Calculated properties

Task: estimate the DFT-PBEsol result for the band of the symmetric N-C stretch of CH3 bonded to N (2 modes per cell) at the reacting site after the step O-Mo(NMe2)3* → O-MoH(NMe2)2* + MeN=CH2 (earlier: Mo(NMe2)4 binds at O-H and loses NMe2 as HNMe2) on α-cristobalite SiO2(101) with 4.9 single silanols per nm² (1.6 nm² cell) (remark: not checked against measurements; the product may have lower forms; rough, from few k-points).
Answer: absolute IR intensity A per cell (E ∥ surface, both directions summed) 74 km/mol